Computed values

According to HSE06 on r²SCAN+rVV10 geometries, polar orthorhombic (Pca21) ZrO2 with Ba on 6.25% of the cation sites and W on 6.25% of the cation sites (stress-free, one quasi-random Zr28Ba2W2O64 cell, uniform polarization reversal through the tetragonal structure) (remark: not checked against measurements; probably an upper bound; the tetragonal structure is distorted) has an energy barrier to polarisation reversal, ΔEb of 3.7 meV per formula unit.
At the r²SCAN+rVV10 level, wurtzite-structure ZnO containing 25 at.% lithium and 25 at.% gallium relative to total cations (stress-free, one quasi-random Zn24Li12Ga12O48 cell, uniform polarization reversal through the layered hexagonal structure) (remark: not checked against measurements) shows an energy barrier to polarisation reversal, ΔEb of 70.2 meV per formula unit, an energy of the polarization-reversed state with respect to the starting state, for a fixed dopant arrangement of 9.9 meV per formula unit and a Ps = ΔP/2 along the c axis of 85.0 μC cm⁻².
According to HSE06 on r²SCAN+rVV10 geometries, polar orthorhombic (Pca21) Hf0.5Zr0.5O2 with Y on 3.12% of the cation sites and P on 3.12% of the cation sites (stress-free, one quasi-random Hf15Zr15YPO64 cell, uniform polarization reversal through the tetragonal structure) (remark: not checked against measurements; probably an upper bound) has an energy barrier to polarisation reversal, ΔEb of 31.0 meV per formula unit.
At the r2SCAN level, Hf0.75Zr0.25O2:Mg (Pca2₁, 3.12% cation-site substitution, 1.56% of O sites vacant for charge balance) (stress-free, one quasi-random Hf23Zr8MgO63 cell, uniform polarization reversal through the tetragonal structure) (remark: not checked against measurements) shows an energy barrier to polarisation reversal, ΔEb of 57.5 meV per formula unit, an energy of the polarization-reversed state with respect to the starting state, for a fixed dopant arrangement of 9.2 meV per formula unit and a Ps = ΔP/2 along the c axis of 48.5 μC cm⁻².
At the r2SCAN level, Ce-doped polar orthorhombic ZrO2 (Pca2₁) with Ce on 12.5% of cation sites ((111) film at +2% biaxial strain, one quasi-random Zr28Ce4O64 cell, lowest unconstrained path found for polarization reversal in 32 formula units) (remark: not checked against measurements; its saddle is one of uniform reversal) shows an energy barrier to polarisation reversal, ΔEb of 11.1 meV per formula unit.
According to r²SCAN+rVV10, wurtzite-structure ZnS with 50% of its cation sites occupied by Cd (stress-free, one quasi-random Zn24Cd24S48 cell, lowest unconstrained path found for polarization reversal in 48 formula units) (remark: not checked against measurements) has an energy barrier to polarisation reversal, ΔEb of 78.3 meV per formula unit.
At the HSE06 on r²SCAN+rVV10 geometries level, wurtzite GaN with Ca on 8.33% of the cation sites and Zr on 8.33% of the cation sites ((0001) film at +2% biaxial strain, one quasi-random Ga40Ca4Zr4N48 cell, lowest unconstrained path found for polarization reversal in 48 formula units) (remark: not checked against measurements) shows an energy barrier to polarisation reversal, ΔEb of 76.8 meV per formula unit.
At the LDA level, wurtzite AlN with Mg on 16.7% of the cation sites and Hf on 16.7% of the cation sites ((0001) film at -2% biaxial strain, one quasi-random Al32Mg8Hf8N48 cell, lowest unconstrained path found for polarization reversal in 48 formula units) (remark: not checked against measurements) shows an energy barrier to polarisation reversal, ΔEb of 70.8 meV per formula unit.
According to r2SCAN, polar orthorhombic (Pca21) ZrO2 with Ca on 3.12% of the cation sites and Nb on 6.25% of the cation sites (stress-free, one quasi-random Zr29Nb2CaO64 cell, uniform polarization reversal through the tetragonal structure) (remark: not checked against measurements) has an energy barrier to polarisation reversal, ΔEb of 34.2 meV per formula unit, an energy of the polarization-reversed state with respect to the starting state, for a fixed dopant arrangement of -3.3 meV per formula unit and a Ps = ΔP/2 along the c axis of 51.6 μC cm⁻².
At the HSE06 on r²SCAN+rVV10 geometries level, wurtzite ZnO:Zr with 4.17% cation-site substitution and 4.17% of cation sites vacant for charge compensation (stress-free, one quasi-random Zn44Zr2O48 cell, uniform polarization reversal through the layered hexagonal structure) (remark: not checked against measurements) shows an energy barrier to polarisation reversal, ΔEb of 90.2 meV per formula unit.
According to PBEsol, polar orthorhombic (Pca21) HfO2 with Pr on 6.25% of the cation sites and compensating vacancies on 1.56% of the O sites (stress-free, one quasi-random Hf30Pr2O63 cell, uniform polarization reversal through the tetragonal structure) (remark: not checked against measurements; the tetragonal structure is distorted) has an energy barrier to polarisation reversal, ΔEb of 53.6 meV per formula unit, an energy of the polarization-reversed state with respect to the starting state, for a fixed dopant arrangement of 34.3 meV per formula unit and a Ps = ΔP/2 along the c axis of 48.6 μC cm⁻².
At the r²SCAN+rVV10 level, polar orthorhombic (Pca21) Hf0.5Zr0.5O2 with Y on 6.25% of the cation sites and P on 6.25% of the cation sites (stress-free, one quasi-random Hf14Zr14Y2P2O64 cell, lowest unconstrained path found for polarization reversal in 32 formula units) (remark: not checked against measurements; may be too low) shows an energy barrier to polarisation reversal, ΔEb of 105.4 meV per formula unit.